{"formula": "Ge(100)-p(2×2) (clean, buckled dimers)", "case": "surface Ge atom (bonded to 3 Ge, and to Ti of the adsorbate; 0.3 Å below the adsorbate-free surface's top heavy atom) beside the adsorbed product of the step Ti(NMe2)4 → Ti(NMe2)3* + NMe2*, coverage 0.78 per nm²", "xc": "PBEsol ΔSCF on r²SCAN+rVV10 geometries", "remark": "its lab check passed, but had no case like this; a 3p hole stands in for the 3d one; the product may have lower forms", "Ge 3d5/2 BE (vs. E_vac of the adsorbate-free surface, one-point calibration to experiment) [eV]": 33.54, "Ge 3d5/2 core-level shift with respect to the substrate line [eV]": -0.29}
{"formula": "a-InGaO (In:Ga = 3:1)", "case": "In atom (bonded to 5 O; to 6 O without the defect; 2.34 Å from the defect) at an O vacancy (charge +2; the missing O was bonded to 2 In and 2 Ga; nearest metals Ga at 2.2 Å, Ga at 2.3 Å, In at 2.3 Å, In at 2.4 Å and Ga at 3.6 Å)", "xc": "r2SCAN", "remark": "not checked against measurements; a learned potential made the glass; without the cell's charged background, about 0.2 eV higher per unit of positive charge; with the core hole its sign may differ", "initial-state In 1s core-level shift (CLS) from the mean In binding energy in the defect-free film [eV]": 0.11, "In 1s binding energy shift without final-state effects, relative to the same atom in the absence of the defect [eV]": 0.36}
{"formula": "the reaction Ir(EtCp)(chd)* → Ir(cyclo[CH2CHCHCHCHCH])(EtCp)* + H* on Ir(111) precovered with 5.6 NH per nm²", "case": "1.61 nm² cell, chd: 1,3-cyclohexadiene", "xc": "harmonic transition-state theory on rev-vdW-DF2", "remark": "this method missed its lab check on clean surfaces' barriers; counts from the reactant's rearranged layer; the search may have missed a lower arrangement of the layer; any barrier to entering the layer is left out; may be too fast, as any rise to the separated fragments isn't counted", "log10 of the reactive uptake coefficient at 300 °C, excluding site blocking by the layer": -6.9}
{"formula": "bare (111) face of Cu₂O", "case": "Si atom (in Cl4Si2; bonded to 2 Cl and Si, and to O of the surface; one of 2 alike) of reacted Si2Cl6 (split into Cl4Si2 (on Cu and O) and 2 × Cl (on Cu)), coverage 0.81 per nm²", "xc": "r²SCAN ΔSCF on r²SCAN+rVV10 geometries", "remark": "its lab check passed, but had no case like this; another termination may be more stable; the surface is metastable, as it has a lower form; other products may be lower; less sure, as electrons probably drifted into a level that the hole pulls down", "Si 2p3/2 BE (vs. E_vac of the adsorbate-free surface, one-point calibration to experiment) [eV]": 107.09}
{"formula": "ruthenium (0001) (clean starting surface, added sulfur coverage 1.3 nm⁻²)", "case": "recoil ejection of S from the surface, kick along the outward normal to the S atom, which has 3 S-Ru bonds to the surface and is outermost, 0.76 nm² cell at 0 K", "xc": "r²SCAN molecular dynamics", "remark": "not checked against measurements", "outward kinetic energy of escaped sulfur (estimated, 6.482 eV recoil) [eV]": 0.20, "outward kinetic energy of escaped sulfur (estimated, 8.785 eV recoil) [eV]": 2.58}
{"formula": "monoclinic hafnium(IV) oxide", "sg": "P2₁/c, No. 14", "case": "C at the O position complexed with an O vacancy, on the O site with 4 Hf neighbours at a mean 2.20 Å and the O site with 3 Hf neighbours at a mean 2.08 Å, net spin 1 μB at charge +1 and 0 μB at charge 0", "xc": "HSE06 + one-dimensional multiphonon theory", "remark": "one charge is never the lowest (negative U); the host also self-traps holes; from an extrapolated curve; such values missed their lab check badly, and real capture can be far faster", "σp (direct multiphonon, 300 K, q = 0) [cm²]": 5.9e-21, "σp (direct multiphonon, 150 K, q = 0) [cm²]": 1.2e-21, "σp (direct multiphonon, 450 K, q = 0) [cm²]": 3e-20, "hole trapping coefficient at 300 K via direct multiphonon emission, trap charge state 0 prior to capture [cm³/s]": 3.9e-14, "activation energy of the hole capture cross section near 300 K for charge state 0 [eV]": 0.09}
{"formula": "pristine (10-10)-oriented slab of wurtzite-phase ZnO", "case": "surface O atom (bonded to 3 Zn, and to Al of the adsorbate; 0.1 Å above the adsorbate-free surface's top heavy atom; one of 2 alike) beside the adsorbed product of the step AlMe3 → AlMe2* + Me*, coverage 0.75 per nm²", "xc": "r²SCAN ΔSCF on r²SCAN+rVV10 geometries", "remark": "its lab check passed, but had no case like this; the product may have lower forms", "O 1s BE (vs. E_vac of the adsorbate-free surface, one-point calibration to experiment) [eV]": 535.44, "O 1s core-level shift with respect to the substrate line [eV]": -0.03, "O 1s CLS in the initial-state approximation, relative to the substrate peak [eV]": -0.28, "screening component of the substrate-referenced oxygen 1s binding-energy shift [eV]": 0.25}
{"formula": "4H-carborundum", "sg": "P6₃mc, No. 186", "case": "Cl at the C position, 4H polytype, hexagonal (h) C site, charge -1, no free-carrier scattering, 1e20 defects/cm³", "xc": "r²SCAN + T-matrix and Boltzmann transport", "remark": "this method missed its lab check on dopants that give free carriers", "average phonon-defect relaxation rate 1/τ at 2 THz, mass mismatch only [ns⁻¹]": 0.052, "average phonon-defect relaxation rate 1/τ at 3 THz, mass mismatch only [ns⁻¹]": 0.28, "average phonon-defect relaxation rate 1/τ at 4 THz, mass mismatch only [ns⁻¹]": 1.0, "average phonon-defect relaxation rate 1/τ at 6 THz, mass mismatch only [ns⁻¹]": 7.9, "average phonon-defect relaxation rate 1/τ at 8 THz, mass mismatch only [ns⁻¹]": 47, "average phonon-defect relaxation rate 1/τ at 12 THz, mass mismatch only [ns⁻¹]": 23}
{"formula": "β-trisilicon tetranitride", "case": "B at the Si position complexed with Hf at the Si position, charge 0, spin 1/2, about Cs symmetry, nucleus: B with 4 N at 1.56 to 1.69 Å, part of the defect, 1.59 Å from the atom with the most spin", "xc": "HSE06", "remark": "in a test radical the isotropic part was over 25% off the all-electron value", "isotropic ¹¹B hyperfine coupling constant [MHz]": -17.7, "dipolar hyperfine coupling T of ¹¹B (A∥ = a_iso + 2T) [MHz]": 2.07}
{"formula": "SiCl2SiCl3 adsorbed on Si-terminated tetragonal WSi2(112) precovered with 4.8 N per nm²", "case": "1.24 nm² cell", "xc": "RPBE//rev-vdW-DF2", "remark": "the same calculation in rev-vdW-DF2 missed its lab check on clean surfaces; the surface itself rearranges; the layer rearranges into a lower form than its reference; an adsorbed state may be short-lived", "change in adsorbate binding energy from the clean surface (positive = weakened, negative = strengthened) [eV]": 0.39}
{"formula": "W", "sg": "Im-3m", "case": "ordered alloy with Sc on 1 of 16 W sites, neutral W15Sc cell of symmetry Pm-3m, in tension along [100], other stresses relaxed", "xc": "RPBE", "true tensile stress σ at ε = 15% [GPa]": 26.8, "true tensile stress σ at ε = 17.5% [GPa]": 26.1}
{"formula": "ordered Hf₀.₅Zr₀.₅O₂", "sg": "Pc, No. 7", "case": "La at the Zr position complexed with Ta at the Hf position, an ordered alloy, in its lowest form at each charge", "xc": "HSE06", "remark": "not checked against measurements", "hydrostatic strain-induced shift in formation energy for charge state q = 0 at ΔV/V = -1.5% [meV]": 208, "hydrostatic strain-induced shift in formation energy for charge state q = 0 at ΔV/V = +1.5% [meV]": -209, "E_form(ε_biax = -2%) − E_form(ε_biax = 0), (001) plane, q = 0 [meV]": 373, "E_form(ε_biax = +2%) − E_form(ε_biax = 0), (001) plane, q = 0 [meV]": -394, "ΔE^f (q = 0, σ ∥ [100], ε = -1%) [meV]": 57, "ΔE^f (q = 0, σ ∥ [100], ε = +1%) [meV]": -59}
{"formula": "Zr-site co-substituted BaZrO₃ perovskite (1 Mg + 2 Nb, 8-f.u. cell)", "case": "lowest arrangement found, stress-free, space group P4/m", "xc": "r²SCAN+rVV10", "remark": "not checked against measurements; its symmetry isn't settled", "mean bond distance around Ba [Å]": 2.934, "minimum first-shell bond length R_min of Ba [Å]": 2.856, "Ba effective coordination number": 11.9, "maximum displacement d_max of Ba from its ideal site [Å]": 0.09, "mean bond distance around Mg [Å]": 2.140, "minimum first-shell bond length R_min of Mg [Å]": 2.064}
{"formula": "initially bare Au(111), after adsorbing 6.9 Cl per nm²", "case": "0.87 nm² cell", "xc": "r²SCAN+rVV10", "remark": "a rebuilt layer, which a real surface needn't reach; this method missed its lab check on level shifts", "φ [eV]": 6.18, "change in work function from the unmodified surface [eV]": 0.91}
{"formula": "a 6-atom Pt cluster on bare RuO2(110)", "case": "lowest form found, unreacted with the surface", "xc": "r²SCAN+rVV10", "remark": "this method missed its lab check; the slab's magnetism may be an artefact", "cluster binding energy per atom vs. separated adatoms on the surface (positive = bound) [eV]": 1.41, "dissociation energy for loss of one atom as an isolated adatom [eV]": 1.55, "ΔE per atom relative to bulk metal [eV]": 1.23, "mean adsorption energy per atom relative to free atoms (positive = exothermic) [eV]": 4.88, "energy to split into supported clusters of 4 and 2 atoms [eV]": 2.55, "energy to split into supported clusters of 3 and 3 atoms [eV]": 2.83}
{"formula": "gas-phase dissociative ionization e⁻ + SbCl2(NHtBu) → SbCl2⁺ + NHtBu + 2 e⁻", "xc": "PBE0-D3(BJ)//ωB97X-D3(BJ)", "remark": "not checked against measurements", "reaction threshold energy from thermochemistry at 0 K [eV]": 10.95}
{"formula": "cubic diamond (carbon)", "case": "B on a lattice site complexed with Ge on a lattice site, charge +1", "xc": "r2SCAN", "remark": "such values missed their lab check; one k-point can split like atoms by about 0.3 eV", "average change in carbon 1s binding energy from its perfect-crystal value for 3 atoms 1.8 Å from the defect center (initial-state approximation) [eV]": 0.55, "average change in carbon 1s binding energy from its perfect-crystal value for 3 atoms 2.3 Å from the defect center (initial-state approximation) [eV]": 0.05, "average change in carbon 1s binding energy from its perfect-crystal value for 2 atoms 2.6 Å from the defect center (initial-state approximation) [eV]": 0.78, "average change in carbon 1s binding energy from its perfect-crystal value for 3 atoms 3.0 Å from the defect center (initial-state approximation) [eV]": 1.29, "initial-state C 1s core-level binding energy shift relative to the pristine crystal, averaged over 2 atoms at 3.4 Å from the defect center (lower value of 2 inequivalent site types at that distance) [eV]": 0.88, "initial-state ΔEB(C 1s) w.r.t. perfect crystal (avg. of 3 atoms at r = 3.4 Å from defect center, higher-valued of 2 site types at this r) [eV]": 0.94}
{"formula": "OH-terminated α-cristobalite SiO₂(101) bearing 4.9 single Si–OH groups per square nanometer", "case": "O atom (in C4FeO4; bonded to C; O-C 1.14 Å; one of 2 alike) of the adsorbed product of the step Fe(CO)5 → Fe(CO)4* + CO, coverage 0.61 per nm²", "xc": "r²SCAN ΔSCF on r²SCAN+rVV10 geometries", "remark": "not checked against measurements; the product may have lower forms", "initial-state term of the O 1s core-level binding-energy shift relative to O with an C neighbour in gaseous Fe(CO)₅, averaged over 5 such atoms [eV]": -0.19}
{"formula": "one Cd atom on free-standing monolayer 1H-WSe2 with O in place of one Se of the upper face", "case": "where it lands from above", "xc": "r²SCAN+rVV10", "remark": "this method missed its lab check", "signed height from the midplane of the layer, positive above [Å]": 3.75}
{"formula": "a-Si:H with C_H = 10 at.% (simulation cell: H₁₂Si₁₀₈)", "case": "reaction Si-Si + HCl → Si-Cl + H-Si of one molecule with one Si-Si bond, mean over 2 typical bonds", "xc": "rev-vdW-DF2 on r²SCAN+rVV10 geometries", "remark": "barely checked against measurements; a learned potential made the glass; probably about 0.2 eV too low, to judge by coupled cluster on molecules; many such bonds gave no path; the molecule may have easier ways to react; at some sites the attacked bond doesn't fully break", "Ea (from the molecule's lowest state next to the bond) [eV]": 0.11}
{"formula": "TaCl₅ on hydroxylated bixbyite In₂O₃(111) with 3.4 bridging OH per nm²", "case": "coverage 0.56 per nm², intact", "xc": "rev-vdW-DF2//r²SCAN+rVV10", "remark": "not checked against measurements; a bond of the surface opens", "adsorbate binding energy Eb (more negative = stronger binding) [eV]": -2.62}
{"formula": "hexagonal chromium disilicide", "sg": "P6₂22, No. 180", "case": "C40 structure", "xc": "PBEsol", "cell parameter a [Å]": 4.369, "cell length c [Å]": 6.318, "experiment": "a = 4.42, c = 6.35 Å (C40)"}
{"formula": "hexagonal gallium mononitride", "case": "Mn at the Ga position complexed with Sn at the Ga position, charge +1, spin 2, about C1 symmetry, nucleus: Sn with 4 N at 2.02 to 2.05 Å, part of the defect, 3.27 Å from the atom with the most spin", "xc": "HSE06", "remark": "the isotropic part lacks core polarization", "a_iso(¹¹⁹Sn) [MHz]": -32.9, "axial component b of the tin-119 hyperfine tensor (A∥ = A_iso + 2b) [MHz]": -1.66}
{"formula": "gaseous MoCpH(CO)3", "case": "name: tricarbonyl(cyclopentadienyl)hydridomolybdenum", "xc": "binary-encounter-Bethe (BEB) theory on G0W0 levels//ωB97X-D3(BJ)", "remark": "not checked against measurements", "electron-impact total ionization cross section (TICS) at 50 eV [Å²]": 25.0, "electron-impact total ionization cross section (TICS) at 70 eV [Å²]": 26.8, "electron-impact total ionization cross section (TICS) at 100 eV [Å²]": 26.4, "electron-impact total ionization cross section (TICS) at 200 eV [Å²]": 21.5, "electron-impact total ionization cross section (TICS) at 500 eV [Å²]": 12.9, "electron-impact total ionization cross section (TICS) at 1000 eV [Å²]": 7.88}
{"formula": "a-GaZnO (Ga:Zn = 5:1)", "case": "Ga atom (bonded to 5 O; to 4 O without the defect; 3.93 Å from the defect) at an O vacancy (charge +2; the missing O was bonded to 3 Ga; nearest metals Ga at 1.8 Å, Ga at 1.9 Å, Ga at 2.6 Å, Ga at 3.2 Å and Ga at 3.3 Å)", "xc": "HSE06 on r²SCAN geometries", "remark": "such values missed their lab check; a learned potential made the glass; includes a lasting rearrangement of the glass", "⁷¹Ga quadrupolar coupling constant C_Q [MHz]": 26.1}
{"formula": "non-crystalline In–Ga–Zn oxide with [In]:[Ga]:[Zn] = 2:3:1", "case": "O atom (bonded to 3 In and 1 Ga at 2.11 to 2.22 Å), defect-free, quenched sample 3", "xc": "HSE06 on r²SCAN geometries", "remark": "such values missed their lab check; a learned potential made the glass; the sign means little, as η is near 1", "C_Q(¹⁷O) [MHz]": 2.43}
{"formula": "clean InAs(001)-β2(2×4)", "case": "reaction H2O(g) → OH* + H* (dissociative adsorption) at the two atoms of one dimer (bare As and bare As), the dimer is a top one, 2.96 nm² cell", "xc": "RPBE//r²SCAN+rVV10", "remark": "r2SCAN+rVV10 missed its lab check on barriers; a higher saddle may lie on the way; the adsorbed state is at another site", "activation energy from the adsorbed state [eV]": 2.35}
{"formula": "non-crystalline In–Ga–Zn oxide with [In]:[Ga]:[Zn] = 2:1:3", "case": "O atom (of a hydroxyl; neighbours Zn at 2.01 Å (which has 4 O), Zn at 2.05 Å (4 O), In at 2.42 Å (5 O); H at 0.997 Å; 1.0 Å from the defect) at an O vacancy holding two H (charge +2; as one H on metal and a hydroxyl; the missing O was bonded to 2 In and 2 Zn; nearest metals In at 2.1 Å, In at 2.2 Å, Zn at 2.6 Å, Zn at 3.1 Å and Zn at 3.2 Å)", "xc": "r2SCAN", "remark": "such values missed their lab check; a learned potential made the glass", "C_Q(¹⁷O) [MHz]": -4.19, "electric field gradient asymmetry parameter": 0.25}
{"formula": "rutile titanium(IV) oxide", "sg": "P4₂/mnm, No. 136", "case": "F at the O position complexed with F at the O position, charge 0, spin 1, about C2 symmetry, nucleus: Ti with 6 O at 2.00 to 2.03 Å, with the most spin, mean of 2 alike", "xc": "DD-PBE0 on HSE06 geometries", "remark": "hardly checked against measurements for such a metal; the orbital term is left out, and may be large", "axial component of the ⁴⁷Ti hyperfine tensor, (A∥ − a_iso)/2 [MHz]": 5.18}
{"formula": "P on Si's site with added H near the HfO₂/SiO₂/Si₀.₇₅Ge₀.₂₅(001) interface, with Si₀.₇₅Ge₀.₂₅ strained to Si", "case": "7.3 Å into the Si0.75Ge0.25 from interface 1, the upper (001) face of Si0.75Ge0.25 against SiO2", "xc": "HSE06", "remark": "one site in one model; one charge is only metastable; the passivant doesn't stay bonded at the defect; its depth differs with its charge; this method missed its lab check", "defect transition level (+1/0) above EV of Si₀.₇₅Ge₀.₂₅ [eV]": -0.09}
{"formula": "boron nitride", "case": "PKA on the B sublattice, hexagonal BN structure, bonded to 3 N, 192-atom cell at 0 K, at r2SCAN+rVV10's lattice, kicked along [-0.54 -0.46 1 0.4], 43° from pointing at a bonded neighbour, on a line that passes 0.8 Å from the B atom 5.0 Å ahead", "xc": "r²SCAN molecular dynamics", "remark": "not checked against measurements; there may be one vacancy fewer", "TDE for Frenkel pair production (PKA or any other atom) [eV]": 31.1}
{"formula": "non-crystalline In–Ga–Zn oxide with [In]:[Ga]:[Zn] = 1:2:1", "case": "In atom (bonded to 6 O at 2.04 to 2.41 Å), defect-free, quenched sample 8", "xc": "r2SCAN", "remark": "such values missed their lab check, which had only other elements; a learned potential made the glass", "QCC C_Q for In-115 [MHz]": -313, "electric field gradient asymmetry parameter": 0.50}